crystal & symmetry & system & functional & remark & result \\
\hline
indium aluminum oxide InAlO$_{3}$ & P2$_{1}$/m & - & optB88-vdW & - & ΔH$_{f}$ -2.56 eV/atom \\
magnesium cadmium sulfide MgCdS$_{2}$ & I$\bar{4}$2d & - & WC & - & calculated E$_{g}$ 2.01 eV \\
platinum aluminum germanide PtAl$_{4}$Ge & P4/mmm & - & r2SCAN & - & ρ$_{ab}$ (phonon-limited, 300 K) 23.42 micro-ohm cm; phonon resistivity ρ$_{ph}$ parallel to c at T = 300 K 23.39 micro-ohm cm; electron-phonon coupling constant λ 0.391; conduction-electron mean free path at 300 K 13.55 nm \\
VCo intermetallic & P2$_{1}$/m & - & r2SCAN & - & average volume per atom 11.5 Å^3/atom \\
MgLu$_{2}$Zn intermetallic & P4/mmm & - & vdW-DF2 & - & lowest Γ-point phonon frequency excluding acoustic modes (imaginary reported as negative) 68.86 cm⁻¹ \\
Ti$_{4}$N$_{2}$PAs & P$\bar{6}$m2 & - & MACE-MPA-0 (machine-learned potential) & without LO-TO splitting & top zone-centre optical mode 498 cm⁻¹ \\
InAlPSb & Pmm2 & under an applied pressure of 1 GPa & r2SCAN & - & lowest Γ-point phonon frequency excluding acoustic modes (imaginary reported as negative) 68.11 cm⁻¹; direction-averaged lattice contribution to the thermal conductivity at 300 K 23.44 W/mK; Tr(κ$_{L}$)/3 at 300 K with zero isotopic mass variance 23.67 W/mK \\
calcium niobium oxide Ca$_{3}$Nb$_{2}$O$_{8}$ & C2/m & - & HSE06 & - & highest zone-center phonon frequency of the computed cell 908.5 cm⁻¹ \\
TiReS$_{2}$Te$_{2}$ & P3m1 & - & r2SCAN+D3(BJ) & - & ΔH$_{f}$ -0.59 eV/atom \\
potassium mercury oxide K$_{6}$Hg$_{3}$O & C2/m & under an applied pressure of 2 GPa & optPBE-vdW & - & electronic DOS in a window of about ±0.2 eV centered on the Fermi energy 0.552 states/eV per atom \\
Ba2Ir2CuRhB4 & C222 & - & PBEsol & - & bulk modulus B 92 GPa \\
YGaAl2N4 & P-42m & - & PBEsol & - & Debye characteristic temperature from elastic data 521.9 K \\
Cu$_{2}$CdSnTe$_{3}$S & Cm & - & HISS & - & hole effective mass m$_{h}$* harmonically averaged over directions 0.279 mₑ; alloy formation enthalpy from the I$\bar{4}$2m parent compounds Cu$_{2}$CdSnTe$_{4}$ and Cu$_{2}$CdSnS$_{4}$ 22.82 meV/atom \\
MgSbO$_{2}$F & P2$_{1}$/m & uniaxial [001] strain of +2% & BEEF-vdW & - & average volume per atom 14.5 Å^3/atom \\
sodium beryllium arsenide NaBeAs & P4/nmm & - & PBEsol & doubtful & m$_{e}$* 0.34 mₑ \\
tantalum tungsten titanium carbide Ta$_{2}$WTiC$_{2}$ & Pm & - & HSE06 & doubtful: it includes the strain energy of another functional's geometry & ΔH$_{f}$ -0.66 eV/atom \\
Y2NiN2 & I4/mmm & - & PBEsol & - & ΔH$_{f}$ -1.43 eV/atom \\
Mg2AlNbO6 & Fm-3m & - & HSE06 & - & density ρ 4.094 g cm⁻³; average nearest-neighbor distance 2.013 Å; lattice constant a 7.542 Å; mean Mg-site bond distance (CN = 12) 2.667 Å \\
CdGaSbTe & R3m & - & PET-OMAD-S (machine-learned potential) & - & second-order elastic constant C$_{44}$ 18.58 GPa; isotropic Poisson ratio (VRH) 0.283; v$_{L}$ (polycrystal) 3.471 km s⁻¹; speed of sound (shear waves, polycrystal) 1.910 km s⁻¹; Debye characteristic temperature from elastic data 201.2 K \\
L12 AuPd3 & Pm-3m & - & HSE06 & - & calculated E$_{g}$ 0.00 eV \\
KLi$_{6}$AsO$_{6}$ & R$\bar{3}$m & - & r2SCAN & - & average volume per atom 9.2 Å^3/atom \\
strontium titanium tin oxide Sr$_{4}$TiSnO$_{8}$ & C2/m & - & PBEsol & doubtful & m$_{e}$* 2.20 mₑ \\
Ag$_{4}$Co intermetallic & I4/m & - & PBEsol & - & ΔH$_{f}$ 0.28 eV/atom \\
BaCuSn intermetallic & Imm2 & in the BaAgSn lattice & HSE06 & - & calculated E$_{g}$ 0.00 eV \\
BaYPt$_{2}$ intermetallic & P4/mmm & - & r2SCAN+SOC & - & electronic DOS in a window of about ±0.2 eV centered on the Fermi energy 0.452 states/eV per atom; Fermi-surface average of v$_{F}$ 5.708 10⁵ m/s \\
Pb$_{3}$GeO$_{8}$ & R$\bar{3}$ & - & MACE-MPA-0 (machine-learned potential) & doubtful: the cell and its end members may not have kept one structure & alloy formation enthalpy from the Pa$\bar{3}$ parent compounds PbO$_{2}$ and GeO$_{2}$ 21.48 meV/atom \\
thallium cadmium zinc fluoride Tl$_{2}$CdZnF$_{6}$ & P4/mmm & - & SevenNet-0 (machine-learned potential) & - & average volume per atom 16.6 Å^3/atom \\
Ta5Al & Cmmm & - & HSE06 & - & lowest Γ-point phonon frequency excluding acoustic modes (imaginary reported as negative) 68.74 cm⁻¹ \\
tin silicide SnSi$_{3}$ & P$\bar{4}$m2 & uniaxial [100] strain of +3% & PBEsol on HSE06 bands + spin-orbit coupling & doubtful & one-third of the trace of the electron mobility tensor at 300 K 234.4 cm²/Vs; electron mobility along the stress direction at 300 K 541.6 cm²/Vs; average μ$_{e}$ perpendicular to the stress direction at T = 300 K 80.79 cm²/Vs; hole mobility μ$_{h}$ at 300 K (averaged over directions) 2076 cm²/Vs; μ$_{p}$ (∥ stress, 300 K) 349.4 cm²/Vs; μ$_{p}$ (⊥ stress, avg., 300 K) 2940 cm²/Vs \\
sodium iron oxide NaFeO$_{3}$ & R$\bar{3}$c & - & r2SCAN & not the ground state & speed of sound (shear waves, polycrystal) 3.952 km s⁻¹; Debye characteristic temperature from elastic data 621.9 K \\
Ni$_{2}$CuSn intermetallic & I4/mmm & -2% isotropic strain within the (001) plane & HSE06 & doubtful: it relaxed to a cell whose proportions differ from the given one's by over 8% & lowest Γ-point phonon frequency excluding acoustic modes (imaginary reported as negative) 150.0 cm⁻¹ \\
Ga$_{3}$Al$_{5}$As$_{4}$P$_{4}$ & R3m & - & PBEsol & without LO-TO splitting & top zone-centre optical mode 458 cm⁻¹ \\